Computed values

formula  space group  case  expt.  theory  remark  result
ordered Mg0.75Zn0.25O  #123  (110) face, 4.3-Å-thick slab  -  PBE  -  ionization energy 4.93 eV
InGaSeTe  P3m1  sheet, 4 layers  -  PBEsol+D3(BJ)  doubtful  ionization energy 4.65 eV
Y2PdNiBi2  R3m  Cu substituting for Ni, 1 in 4  -  r²SCAN  -  substitution energy 0.84 eV
rock-salt zirconium carbide  #225  (001) face, 11.7-Å-thick slab  ZrC (Fm-3m): mean surface energy 0.9 J/m²  MACE-MPA-0 (machine-learned potential)  -  surface energy 2.08 J/m²
ordered PbS0.875Se0.125  #10  Sb substituting for Pb (site 4 of 4), with 12.5% antimony  -  WC  -  theoretical widest gap near the Fermi level 0.393 eV; theoretical gap between filled and empty levels 0.000 eV
MgZnSSe  P3m1  (11-20) surface, 8.1 Å film  -  HSE06@PBE  -  ionization energy 6.88 eV
ordered CdS0.5Te0.125Se0.375  #156  -  -  Stillinger-Weber (force field)  -  shear modulus (Hill average) 33.65 GPa; Young's modulus (Hill average) 84.00 GPa; elastic constant C11 102.3 GPa; elastic constant C12 34.52 GPa; elastic constant C13 30.07 GPa; elastic constant C33 106.8 GPa
CoNiSi4  #166  In substituting for Si (4-fold site), 1 out of 16  -  PBEsol  -  density of states within about 0.4 eV of the Fermi level 0.224 states/eV per atom
TaWSi4  #12  -  -  PBEsol  -  lattice constant a 8.612 Å; lattice constant b 3.231 Å; lattice constant c 6.474 Å; density 9.488 g/cm³; mean distance to the nearest neighbour 2.632 Å; β of the conventional cell 112.0 °
trichromium silicide (Cr3Si)  #225  (110) face, 8.0-Å-thick slab  bulk Cr3Si (A15, Pm-3n): band gap 0 eV (metallic, no gap)  PBE  doubtful  theoretical band gap 0.00 eV
Be3Zn3S4Se2  #8  (010) face, 11.2-Å-thick slab  -  PBE  -  ionization energy 6.12 eV
ordered Cs0.5Rb0.5Cl0.5I0.5  #99  neutral Cl monovacancy, 32-atom simulation cell, with respect to the elemental phases  -  PBE  -  formation energy 4.14 eV
sodium bismuth sulfide (NaBiS2)  #166  (11-20) face, 16.1-Å-thick slab  -  revPBE+D3(BJ)  doubtful: it includes the strain energy of another functional's geometry  surface energy 0.85 J/m²
ordered Mg0.5Zn0.5O  #123  -  -  HSE06  doubtful: it includes the strain energy of another functional's geometry  energy of mixing from ZnO and MgO in the Fm-3m structure -4.284 meV/atom
tantalum monoboride (TaB)  #63  (001) face, 4.7-Å-thick slab  -  PET-MAD-S 1.6 (machine-learned potential)  -  surface energy 3.77 J/m²
NaOH  Pbcm  neutral H vacancy, 24-atom cell, from the pure elements  -  PBEsol  -  formation energy 2.94 eV
La7Sc  #187  -  -  PBEsol  -  transverse speed of sound in a polycrystal 1.555 km/s; elastic Debye temperature 160.9 K
NaCl-type silver iodide  -  (110) face, 10.6-Å-thick slab  -  PET-MAD-S 1.6 (machine-learned potential)  -  surface energy 0.27 J/m²
wurtzite magnesium telluride  -  neutral Te monovacancy, in the tellurium-rich limit, using a cell of 36 atoms  -  PET-OMat-S (machine-learned potential)  -  formation energy 3.60 eV
SrGaAl2As  #156  Cd substituting for Ga, 1 out of 6  -  SevenNet-0 (machine-learned potential)  -  substitution energy 0.83 eV
In2AlP2As  #156  (11-20) face, 6.1-Å-thick slab  -  HSEsol  -  electron affinity 4.65 eV
Li2MgMn3O8  R-3m  neutral Li vacancy, 56-atom cell, from the pure elements  -  PBE  -  formation energy 4.59 eV
InGaMgO4  #160  -  -  mBJ  -  theoretical widest gap near the Fermi level 4.165 eV; theoretical gap between filled and empty levels 4.165 eV
indium (In)  #194  (0001) face, 19.4-Å-thick slab  In (I4/mmm): mean surface energy 0.63 J/m² (generally measured just below the melting point)  PBEsol+D3(BJ)  -  surface energy 0.78 J/m²
CrB-type ZrNi  -  (001) face, 8.0-Å-thick slab  -  PBEsol  -  work function 3.98 eV
YScGaN3  #156  Ge substituting for N (next to 3 Ga and 3 Sc), 1 out of 12  -  HSE06  doubtful  net spin moment of the cell 0.001 μB; largest spin moment on one atom 0.000 μB
Cd3TeSe2  Cmc21  -  -  HSE06  -  theoretical band gap 1.12 eV
CuAl5S8  #216  neutral S monovacancy (next to 3 Al and 1 Cu), 28-atom simulation cell, with respect to the elemental phases  -  r²SCAN  doubtful: it includes the strain energy of another functional's geometry  formation energy 4.31 eV
BaHCl  P4/nmm  (100) surface, 6.5 Å film  -  PBEsol  -  surface energy 0.51 J/m²
dhcp cobalt  -  -  Co (phase not stated): ordered moment 1.71 μB (for Co, net of 3d and 4s parts, neutron diffraction)  LDA  -  density of states within about 0.2 eV of the Fermi level 0.964 states/eV per atom; mean Fermi velocity 3.107 10⁵ m/s; spin polarisation near the Fermi level -64.69 %; largest spin moment on one atom 1.642 μB
Ca3Ga8  #12  Pb substituting for Ga (site 2 of 4), 1 out of 24  -  PBEsol  -  density of states within about 0.4 eV of the Fermi level 0.325 states/eV per atom
hafnium oxide (HfO2)  #137  -  HfO2 (phase not stated): band gap 5.5 eV (approximate)  HSE06@PBE  -  theoretical band gap 6.44 eV